First-principles data

gaseous Cr(CO)4(N2), name: tetracarbonyl(dinitrogen)chromium | ωB97M-V//ωB97X-D3(BJ) | change in the anion's energy on relaxing from the neutral's geometry: -0.21 eV